## AlGaIn4Sb6 (Pmm2), indium-site magnesium (site 2 of 4), 1 in 8
HSE03 results
remark: doubtful
DOS within ~0.4 eV of EF: 0.366 states/eV per atom

## AgPd4La2Sb3 (P-4m2)
r2SCAN+SOC results
DOS within ~0.4 eV of EF: 0.397 states/eV per atom

## PbSeO4 (P21/c), (001) surface, 7.0 Å film
r2SCAN+rVV10 results
E_surf: 0.4 J/m2

## Rh2Ir (I41/amd), (001)-oriented surface, 22.8 Å film
PET-MAD-S 1.6 (machine-learned potential) results
E_surf: 2.9 J/m2

## Ti15TaN8 (Imm2)
r²SCAN results
a: 6.985 Å
b-axis length: 12.11 Å
c-axis lattice parameter: 7.009 Å

## AlYSi2 (P-3m1), (10-11)-oriented surface, 6.7 Å film
vdW-DF2 results
calculated bandgap: 0.0 eV

## SnTa2 (I4/mmm), tantalum-site titanium, 1 in 18
r²SCAN results
a: 3.543 Å
c-axis lattice parameter: 9.044 Å
⟨d⟩ from the doped site to its 14 NNs: 3.108 Å
volume change per atom: -0.222 %

## Y2SiS (I41/amd)
r²SCAN results
formation energy per atom: -1.6 eV/atom

## Pt2NiCoZr4 (Pm)
r²SCAN results
average distance between Co and its 11 nearest neighbours: 2.850 Å
average distance between Ni and its 11 nearest neighbours: 2.857 Å

## NiRh5, thin (110)-oriented layer, about 8 Å thick ({100} on the underlying cubic axes), with Pt for the outermost Ni
HISS results
DOS within ~0.2 eV of EF: 1.188 states/eV per atom

## Ag6Y2Ca (P6/mmm), (10-10)-oriented surface, 21.0 Å film
LDA results
remark: doubtful: it includes the strain energy of another functional's geometry
E_surf: 1.4 J/m2

## Zr2HfS6 (P-3m1), (11-20)-oriented surface, 9.4 Å film
PBEsol results
E_vac − E_VBM: 5.1 eV

## PtCs2F4Cl2 (I4/mmm), (100)-oriented surface, 10.4 Å film
HSE06 results
calculated bandgap: 3.7 eV

## HfMgAs2 (R-3m), (11-20)-oriented surface, 11.4 Å film
SevenNet-l3i5 (machine-learned potential) results
E_surf: 0.9 J/m2

## PtHgCl6 (C2/m), two-dimensional crystal, 1 layer
r2SCAN+D3(BJ) results
formation energy per atom: -0.6 eV/atom

## Ag2Te3Mo3O16 (C2)
HSE06 results
calculated maximum gap around the Fermi energy: 3.285 eV
calculated ε(lowest unoccupied) − ε(highest occupied): 3.285 eV
expt.: band gap 2.85 eV

## ZnNiPd2 (Fm-3m), palladium-site gold, 1 in 16
PET-OMat-S (machine-learned potential) results
ΔE_sub: 0.3 eV

## Al5InP2As4 (P1), neutral arsenic monovacancy (site 3 of 4), 24-atom cell, from the pure elements
LDA results
remark: doubtful: it includes the strain energy of another functional's geometry
energy of formation: 3.6 eV

## ScY3La12 (P4/mmm), neutral antisite yttrium on the lanthanum sublattice (site 5 of 5), 32-atom cell
LDA results
DOS within ~0.4 eV of EF: 1.462 states/eV per atom

## CuPd3Y4 (Pmm2), neutral yttrium monovacancy (next to 2 Cu and 5 Pd), 32-atom cell
PBEsol results
DOS within ~0.4 eV of EF: 0.690 states/eV per atom

## In5NiCo4 (P4/mmm), (110)-oriented surface, 4.4 Å film
HSE12 results
DOS within ~0.2 eV of EF: 0.252 states/eV per atom
spin polarization ratio near the Fermi energy: 15.81 %
maximum local spin moment: 1.983 μ_B

## In8Pt3PdZr4 (I4/mmm)
r2SCAN+SOC results
DOS within ~0.4 eV of EF: 0.424 states/eV per atom

## ZnSnSeTe (P63mc), two-dimensional crystal, 2 layers
optB86b-vdW+U results
calculated minimum vertical band gap: 1.031 eV

## kesterite-type ZnAg2GeSe4, germanium-site boron, 1 in 5
vdW-DF-cx results
remark: doubtful: it includes the strain energy of another functional's geometry
ΔE_sub: 0.9 eV

## ThAsS (P4/nmm)
MACE-MPA-0 (machine-learned potential) results
formation energy per atom: -1.5 eV/atom

## CuPS (Pnma), neutral native copper interstitial, 24-atom cell
PBEsol results
DOS within ~0.4 eV of EF: 0.113 states/eV per atom

## BeCd2ZnS4 (R3m), (11-20) surface, 9.6 Å film
vdW-DF2 results
E_vac − E_CBM: 4.5 eV

## Rh6CaGe3Sb (P-6m2), neutral rhodium monovacancy (11-fold site), 33-atom cell
r2SCAN+D3(BJ)-ATM+SOC results
DOS within ~0.4 eV of EF: 0.389 states/eV per atom

## InCr2Cl6 (P-31m), (11-20)-oriented surface, 12.4 Å film
r2SCAN+rVV10 results
maximum local spin moment: 3.497 μ_B

## Au2La3Si4 (C2/m), (001)-oriented surface, 8.3 Å film
PET-OMAD-S (machine-learned potential) results
E_surf: 0.8 J/m2

## Co3Ag2Cu2 (R3m), (11-20) surface, 5.2 Å film
PBEsol results
average distance from each atom to its closest neighbor: 2.408 Å
vertical distance between the film's topmost and bottommost nuclei: 4.401 Å
minimum distance between any two atoms: 2.244 Å

## ordered GaSe0.75S0.25 (Pmc21), two-dimensional crystal, 1 layer
r2SCAN+D4 results
remark: doubtful
E_vac − E_CBM: 3.6 eV